Computed values

Ca-Pd-Bi compound CaPdBi, film, in (100) orientation,, about 11 Å thick, orientation given in the ordered crystal's axes, with zinc in place of the outermost bismuth | HSE12 | theoretical band gap 0.0 eV
hafnium tin selenide (Hf₂SnSe₆) [P-31m, no. 162], 2D sheet, 3-layer stack | HSE12 | theoretical band gap 1.0 eV
ordered Mg₀.₅Hg₀.₅I [R-3m, no. 166], (11-20) surface, d_slab = 6.1 Å | sX-LDA | theoretical band gap 2.9 eV
yttrium molybdenum nitride (YMoN₃) [Ama2, no. 40], (1 0 0) surface, d_slab = 11.2 Å | GGA-PBEsol | theoretical band gap 1.4 eV
Mn-Pd-Ga compound MnPd₂Ga [I4/mmm, no. 139] | r²SCAN | theoretical band gap 0.0 eV
Mn-Pt-Cu compound MnPt₂Cu₆ [C2/m, no. 12] | PBEsol+DMFT (remark: not the ground state) | theoretical band gap 0.0 eV
Hf₂OP₃Zr₂ [Cmmm, no. 65] | r²SCAN | theoretical band gap 0.0 eV
InLaPo₂ [Amm2, no. 38] | r2SCAN+rVV10+SOC | theoretical band gap 0.2 eV
W-Co compound WCo [R-3m, no. 166], (10-10) surface, d_slab = 3.9 Å | HSE | theoretical band gap 0.0 eV
CmO [Fm-3m, no. 225] | HSEsol (remark: not the ground state; doubtful) | theoretical band gap 0.0 eV
Sr2Ag2Ga [C2/c] | r2SCAN+SOC | theoretical band gap 0.0 eV
antimony trisulfide (Sb₂S₃) [P2₁/m, no. 11] | r2SCAN+D3(BJ) | theoretical band gap 1.1 eV; vs measured: Sb2S3 (stibnite, Pnma): band gap = 1.72 eV
tantalum niobium carbide (TaNb₂C₂) [R-3m, no. 166], (11-20) surface, d_slab = 4.7 Å | HSEsol+SOC | theoretical band gap 0.0 eV
Sc-Zr-Zn compound ScZr₂Zn₆ [P6/mmm, no. 191], (10-10) surface, d_slab = 19.2 Å | HSE | theoretical band gap 0.0 eV
ordered NiBr₁.₅Cl₀.₅ [P1, no. 1] | HSE | theoretical band gap 2.1 eV
Ta-Ru-Pt compound Ta₅Ru₆Pt [Immm, no. 71], (0 0 1) surface, d_slab = 19.0 Å | r²SCAN | theoretical band gap 0.0 eV